Calculated properties

r²SCAN+U and HSE06 predicts that Fe2PdP4O14 [P2_1/c, monoclinic] has an electronic contribution to the dielectric constant of 3.07, an ionic dielectric constant ε_ion of 4.31, a refr. index of 1.75, a linear birefringence of 0.035, a normal-incidence reflectance below the band gap of 0.075 and an electronic dipole polarizability of 26.9 Å³ per formula unit.
HSE06 gives Al2Ag2SeS3 [C2, monoclinic] an electronic contribution to the dielectric constant of 5.23, a refr. index of 2.29, a linear birefringence of 0.075, a normal-incidence reflectance below the band gap of 0.153 and an electronic dipole polarizability of 24.6 Å³ per formula unit.